With BLYP, we obtain for Se substituting for N in Al6C3N2 (space group R-3m) (1 in 8) (remark: doubtful) a total magnetic moment per cell of 0.125 Bohr magnetons and a highest spin magnetic moment among all atomic sites of 0.014 Bohr magnetons.
Calculations on a neutral magnesium-site vacancy (VMg) in tetragonal ordered Rb$_{0.5}$K$_{0.5}$MgBi (space group No. 99) (24-atom simulation cell) with DFT (LDA) (remark: doubtful) yield a total magnetic moment per cell of 0.222 Bohr magnetons and a highest spin magnetic moment among all atomic sites of 0.061 Bohr magnetons.
Calculations on tantalum replacing yttrium (Ta$_\text{Y}$) in tetragonal yttrium vanadate (space group No. 141) (1/6 substitution) with MS-PBEl yield a total magnetic moment per cell of 1.999 Bohr magnetons and a highest spin magnetic moment among all atomic sites of 0.602 Bohr magnetons.
With DFT-HSE06, we obtain for a neutral nickel-site vacancy (VNi) (site 2 of 3) in orthorhombic Fe-Pt-Ni compound Fe$_4$PtNi$_3$ (space group No. 51) (32-atom simulation cell) a total magnetic moment per cell of 58.12 Bohr magnetons and a highest spin magnetic moment among all atomic sites of 3.325 Bohr magnetons.
Calculations on barium replacing francium (BaFr) (next to 3 Cl and 3 H) in trigonal Fr$_3$HCl$_2$ (space group No. 164) (1/12 substitution) with DFT-PBEsol (remark: doubtful: the moment doesn't fit the electron count, so bands are partly filled on this k-mesh) yield a total magnetic moment per cell of 0.778 Bohr magnetons and a highest spin magnetic moment among all atomic sites of 0.044 Bohr magnetons.
Calculations on a neutral Lu vacancy in LuBiO4 (space group C2/c) (24-atom cell) with AM05 yield a total magnetic moment per cell of 3 Bohr magnetons and a highest spin magnetic moment among all atomic sites of 0.735 Bohr magnetons.
With r2SCAN+rVV10, we obtain for cobalt replacing platinum (CoPt) in orthorhombic hafnium zirconium platinum antimonide HfZr$_2$Pt$_4$Sb$_4$ (space group No. 42) (1/12 substitution) (remark: doubtful) a total magnetic moment per cell of 0.300 Bohr magnetons and a highest spin magnetic moment among all atomic sites of 0.228 Bohr magnetons.
With DFT-PBEsol, we obtain for a neutral chlorine-site vacancy (VCl) (site 1 of 2) in monoclinic Rb$_4$HCl$_2$Br (space group No. 10) (32-atom simulation cell) a total magnetic moment per cell of 1 Bohr magnetons and a highest spin magnetic moment among all atomic sites of 0.023 Bohr magnetons.